Q: What does PET-OMAD-S (machine-learned potential) give for the (11-20) surface of InAlN2 in P3m1 (8.2 Å film)?
A: The γ$_{surf}$ is 1.48 J/m^2.

Task: estimate the SevenNet-0 (machine-learned potential) result for the (010) surface of VFeB2 in Amm2 (7.5 Å film).
Answer: γ$_{surf}$ 2.95 J/m^2

Task: estimate the DFT-r2SCAN result for the (110) surface of WSnTe4 in Imma (8.4 Å film).
Answer: γ$_{surf}$ 0.12 J/m^2

Task: estimate the DFT-PBEsol result for the (100) surface of orthorhombic NiGe in Pnma (5.3 Å film).
Answer: γ$_{surf}$ 1.90 J/m^2

Q: What does WC give for the (11-20) surface of HfSiC$_2$ in No. 160 (6.6 Å thick layer) (remark: doubtful: it includes the strain energy of another functional's geometry)?
A: The γ$_{surf}$ is 1.84 J/m^2.

Q: What does PBEsol+D3(BJ) give for the (010) surface of AlH3 in Pnnm (11.0 Å film)?
A: The γ$_{surf}$ is 0.66 J/m^2.

Q: What does MEAM (force field) give for the (100) surface of alpha-TiPt (4.6 Å thick layer)?
A: The γ$_{surf}$ is 2.75 J/m^2.

Task: estimate the DFT-PBE result for the (0001) surface of HfZr$_2$S$_6$ in No. 164 (8.7 Å thick layer) (remark: doubtful: it includes the strain energy of another functional's geometry).
Answer: γ$_{surf}$ 0.56 J/m^2

Q: What does DFT-PBE give for the (001) surface of TaNb$_2$C$_3$ in No. 71 (19.0 Å thick layer)?
A: The γ$_{surf}$ is 2.98 J/m^2.

Task: estimate the vdW-DF-C09 result for the (11-20) surface of ordered AlP$_{0.5}$As$_{0.5}$ in No. 156 (7.9 Å thick layer) (remark: doubtful: it includes the strain energy of another functional's geometry).
Answer: γ$_{surf}$ 0.97 J/m^2

Task: estimate the DFT-PBEsol result for the (11-20) surface of CdZnTe2 in P3m1 (4.4 Å film).
Answer: γ$_{surf}$ 0.22 J/m^2

Q: What does DFT-PBEsol give for the (100) surface of Fe$_2$InSb in No. 4 (5.0 Å thick layer)?
A: The γ$_{surf}$ is 0.73 J/m^2.

Task: estimate the DFT (LDA) result for the (110) surface of Co2ZnGe in Fm-3m (6.0 Å film).
Answer: γ$_{surf}$ 1.78 J/m^2

Task: estimate the DFT (LDA) result for the (11-20) surface of ordered NaCl$_{0.5}$Br$_{0.5}$ in No. 166 (8.0 Å thick layer).
Answer: γ$_{surf}$ 0.39 J/m^2

Task: estimate the EAM (force field) result for the (010) surface of CuAl$_3$ in No. 12 (4.2 Å thick layer).
Answer: γ$_{surf}$ 1.29 J/m^2

Q: What does DFT (LDA) give for the (001) surface of Ti$_2$N in No. 141 (6.5 Å thick layer)?
A: The γ$_{surf}$ is 2.31 J/m^2.

Q: What does DFT-PBE give for the (110) surface of tetragonal SiS2 in I-42d (6.0 Å film)?
A: The γ$_{surf}$ is 0.56 J/m^2.

Task: estimate the DFT-PBEsol result for the (001) surface of TiNbN2 in I41/amd (10.7 Å film).
Answer: γ$_{surf}$ 1.43 J/m^2

Task: estimate the DFT-PBE result for the (110) surface of Zr$_2$TiN$_3$ in No. 139 (4.5 Å thick layer).
Answer: γ$_{surf}$ 1.33 J/m^2

Q: What does DFT-PBEsol give for the (101) surface of EuFe$_2$As$_2$ in No. 139 (7.4 Å thick layer)?
A: The γ$_{surf}$ is 1.52 J/m^2.

Task: estimate the DFT-PBE result for the (101) surface of Na2Zn in I4/mcm (9.0 Å film).
Answer: γ$_{surf}$ 0.27 J/m^2

Q: What does DFT-PBE give for the (001) surface of rock-salt InN (9.3 Å thick layer) (remark: doubtful: it includes the strain energy of another functional's geometry)?
A: The γ$_{surf}$ is 0.67 J/m^2.

Q: What does PET-OMAD-S (machine-learned potential) give for the (11-20) surface of CSi3 in P3m1 (8.4 Å film)?
A: The γ$_{surf}$ is 0.78 J/m^2.

Task: estimate the PET-OMat-S (machine-learned potential) result for the (001) surface of rock-salt ScSe in No. 225 (21.6 Å thick layer).
Answer: γ$_{surf}$ 0.23 J/m^2